Hf2 Se4 Sn1 Te2 (space group P3m1)
functional: r2SCAN+rVV10
remark: without LO-TO splitting
ω$_{max}$(Γ): 230 cm^-1

CsCl2 (space group I4/mmm), -1.5% uniaxial strain along [100]
functional: AM05
remark: without LO-TO splitting
ω$_{max}$(Γ): 351 cm^-1

Cu1 Ga1 O4 Sn2 (space group C2/m)
functional: HSE
remark: without LO-TO splitting
ω$_{max}$(Γ): 654 cm^-1

Cu1 Hf1 Zr2 (space group P4/mmm), +0.8% biaxial strain in the (001) plane
functional: PET-OMat-S (machine-learned potential)
remark: without LO-TO splitting
ω$_{max}$(Γ): 175 cm^-1

Ag2 Cu1 Mo2 (space group I4mm), at 8 GPa
functional: PET-OMat-S (machine-learned potential)
remark: without LO-TO splitting
ω$_{max}$(Γ): 235 cm^-1

Ca2HgZnSe4 (space group R3m)
functional: HSE
remark: without LO-TO splitting
ω$_{max}$(Γ): 262 cm^-1

Ca2 La1 Ru1 Sr1 (space group P4/mmm)
functional: GGA-PBEsol
remark: without LO-TO splitting
ω$_{max}$(Γ): 191 cm^-1

In1 Sc1 Y1 (space group P4/nmm)
functional: GGA-PBEsol
remark: without LO-TO splitting
ω$_{max}$(Γ): 226 cm^-1

Cd1 Cs2 H4 (space group I4/mmm)
functional: r²SCAN
remark: without LO-TO splitting
ω$_{max}$(Γ): 1062 cm^-1

In2 K3 Rb1 Sb2 (space group Pm)
functional: GGA-PBEsol
remark: without LO-TO splitting
ω$_{max}$(Γ): 179 cm^-1

Pd1 Pt1 Ru2 (space group P4/mmm), on the lattice of Fe2PtPd
functional: SevenNet-0 (machine-learned potential)
remark: without LO-TO splitting
ω$_{max}$(Γ): 211 cm^-1

Be1 Te6 Zn5 (space group P3m1)
functional: r²SCAN
remark: without LO-TO splitting
ω$_{max}$(Γ): 456 cm^-1

Hf3 N2 Zr1 (space group Amm2)
functional: SevenNet-0 (machine-learned potential)
remark: without LO-TO splitting
ω$_{max}$(Γ): 475 cm^-1

Be1 Cd1 Se1 Te1 (space group Pmm2), +1.5% biaxial strain in the (100) plane, other dimensions held
functional: r²SCAN
remark: without LO-TO splitting
ω$_{max}$(Γ): 445 cm^-1

Pb3 S2 Se4 Sn3 (space group C2), +1% biaxial strain in the (010) plane, other dimensions held
functional: GGA-PBEsol
remark: without LO-TO splitting
ω$_{max}$(Γ): 190 cm^-1

NaCdPO$_{4}$ (sodium cadmium phosphate) (space group I$\bar{4}$), -3% biaxial strain in the (100) plane
functional: r²SCAN
remark: without LO-TO splitting
ω$_{max}$(Γ): 1033 cm^-1

MgCdZnSe3 (space group R3m), on the lattice of MgCdZnS3
functional: HSE
remark: without LO-TO splitting
ω$_{max}$(Γ): 358 cm^-1

Ag2HgGeSe2Te2 (space group Fmm2), +3% uniaxial strain along [100], other dimensions held
functional: GGA-PBEsol
remark: without LO-TO splitting
ω$_{max}$(Γ): 226 cm^-1

Ca1 Sr1 Zn1 (space group P4/nmm)
functional: PET-OMat-S (machine-learned potential)
remark: without LO-TO splitting
ω$_{max}$(Γ): 204 cm^-1

Al1 Ga1 In2 N3 P1 (space group Cm)
functional: GGA-PBEsol
remark: without LO-TO splitting
ω$_{max}$(Γ): 590 cm^-1

NiAs-type niobium monosulfide, +2% uniaxial strain along [1-100], other dimensions held
functional: HSE
remark: without LO-TO splitting
ω$_{max}$(Γ): 383 cm^-1

Mg2RuAl (space group P63/mmc)
functional: GGA-PBEsol
remark: without LO-TO splitting
ω$_{max}$(Γ): 350 cm^-1

Hg1 S2 Sn1 (space group P3m1)
functional: GGA-PBEsol
remark: without LO-TO splitting
ω$_{max}$(Γ): 345 cm^-1

Ag1 S1 Se1 Y1 (space group P3m1), +1% biaxial strain in the (0001) plane, other dimensions held
functional: r²SCAN
remark: without LO-TO splitting
ω$_{max}$(Γ): 317 cm^-1